{"compound": "O interstitial near the SiO2/Si3N4 interface", "system": "0.5 Å from interface 2 in a-SiO2, bonded to 2 Si for q = +2 and to 2 Si for q = -2", "method": "HISS", "remark": "one site in one model; includes a wider rearrangement of the stack; the defect moves or rebonds away from this site; not converged with the cell's size; the same calculation in HSE06 missed its lab check", "effective correlation energy U (charge +1) [eV]": 1.26}
{"compound": "ZnTe", "space_group": "F-43m", "system": "Ge on Te's site, charge -2", "method": "HSE06 hybrid DFT", "on-site force constant of Ge (in any direction) [eV/Å²]": 11.1}
{"compound": "the aqueous cleavage of the Zn-O bond of Zn(OH)(H2O)2-OZn(OH)(H2O)2 (a cluster model of an oxide of In, Ga, Zn or Sn, such as IGZO or ITO) by HF2⁻", "system": "3 further explicit waters, etchant at 1 mol/L, an alternative to the lowest path found, a path on which the metal first binds the new group", "method": "r2SCAN-D4/SMD//B3LYP-D4", "remark": "this method missed its lab check; the metal has fewer neighbors than in many solids, so may react far more easily than its film; the metal may hold too few waters; ωB97M-V's barriers on metals are below measured ones; forms with a further bridge, which can be much lower, were left out", "Gibbs energy barrier at 25 °C (largest rise from the reactants or any minimum reached first) [kJ/mol]": 40.4}
{"compound": "Ge–H bond oxidation in Ge(GeH3)3-H (Ge cluster model) by aqueous ClO⁻", "system": "3 extra explicit waters, c(etchant) = 1 mol/L, oxidation in one step", "method": "PBE0-D3(BJ)/SMD//B3LYP-D4", "remark": "this method missed its lab check", "Gibbs energy of the reactant complex relative to the separated reactants (25 °C) [kJ/mol]": 29.2, "Gibbs energy of the transition state relative to the separated reactants (Ge-O forms, H-O forms, Ge-H breaks and O-Cl breaks, 25 °C) [kJ/mol]": 84.4, "Gibbs energy of the product complex relative to the separated reactants (25 °C) [kJ/mol]": -308.2}
{"compound": "AlN(10-10) with coadsorbed OH (one on each surface Al) and H (one on each surface N)", "system": "etch step *NH + HBr(g) → Br (held as an anion, near the surface but with no covalent bond to it) + *NH-H (HBr splitting its H-Br bond), A_cell = 0.93 nm²", "method": "RPBE//r2SCAN+rVV10", "remark": "not checked against measurements; other bonds change too; the surface is metastable, as it has a lower form", "reaction energy (from the separated reactants to the product) [eV]": -0.23}
{"compound": "amorphous In-Ga-O with In:Ga = 3:1", "system": "O atom (bonded to 2 In and 1 Ga; to 3 In and 1 Ga without the defect; 2.75 Å from the defect) at an O vacancy holding one H (charge +1; as H on metal; the missing O was bonded to 3 In and 1 Ga; nearest metals In at 2.1 Å, In at 2.1 Å, Ga at 2.4 Å, In at 2.6 Å and In at 3.6 Å)", "method": "HSE06 on r2SCAN geometries", "remark": "such values missed their lab check; a learned potential made the glass", "quadrupole coupling C_Q of ¹⁷O [MHz]": 2.99}
{"compound": "hexagonal lanthanum oxide", "space_group": "#164", "system": "Co on the La site, total magnetic moment 2 μB for q = -2 and 1 μB for q = -3", "method": "DD-r2SCAN + one-dimensional multiphonon theory with HSE06 coupling", "remark": "it has rearranged away from the named sites; a lower electronic state was found; a real capture probably passes through an excited state; other routes probably dominate; such values missed their lab check badly, and real capture can be far faster", "direct multiphonon capture cross-section at 300 K (electron capture at charge -2) [cm²]": 1.4e-20}
{"compound": "O vacancy near the interface of amorphous Al2O3 on monolayer MoS2", "system": "6.2 Å into the amorphous Al2O3 from interface 1, total charge 0, reaction: the O vacancy + H2 → 2 H on its cations", "method": "r2SCAN+rVV10", "remark": "one path at one site in one model; may include a change elsewhere in the stack; the H2 is bound to the site; more than one step, with one saddle converged; not checked against measurements", "reverse barrier [eV]": 2.90}
{"compound": "reaction Al(C2H5)3Cl* + ZrCp2Cl* → Zr(C2H5)Cp2Cl* + Al(C2H5)2Cl* on Al-terminated D023-ZrAl3(110)", "method": "r2SCAN+rVV10//rev-vdW-DF2", "remark": "this method puts whole depositions too far uphill", "reaction energy (each species adsorbed separately) [eV]": -0.07}
{"compound": "zinc-blende GeSi", "space_group": "F-43m", "system": "Au on Si's site, ordered model, charge +1, no free-carrier scattering", "method": "HSE06 (partly with r2SCAN force constants) + T-matrix and Boltzmann transport", "remark": "the same calculation in r2SCAN missed its lab check on dopants that give free carriers; rough, as it's largely extrapolated to long waves; rough, as its electronic state depends on the k-points; the real, disordered material conducts heat much less well; rough, as an atom is too loosely held to be harmonic; the force constants are rough", "lattice thermal conductivity at 300 K (1e21 defects/cm³) [W/(m K)]": 3.06}
{"compound": "amorphous HfO2 slab with an areal density of 6.7 OH per nm²", "system": "etch step *Hf + *OH + HCl(g) → *Hf-Cl + H2O(g) (HCl turning OH into H2O), 1.19 nm² slab cell", "method": "rev-vdW-DF2//r2SCAN+rVV10", "remark": "not checked against measurements; a barrierless path may exist; a higher saddle may lie on the way; a lower path may exist; one patch of a glass that a learned potential made; the saddle covers only a later part of the step", "activation barrier (from the start of the path) [eV]": 0.03, "transition-state energy (relative to the separated reactants) [eV]": -0.49}
{"compound": "bare Ir(111) surface", "system": "band of the scissor of CH2 bonded to C and Ir (2 modes per cell) at the reacting site after the step ZnEt* → Zn* + Et* (earlier: ZnEt2 dissociates at its bond to Et), 1.0 nm² per periodic cell", "method": "DFT (PBEsol)", "remark": "not checked against measurements; the product may have lower forms", "infrared intensity (per cell, field normal to the surface) [km/mol]": 0.6}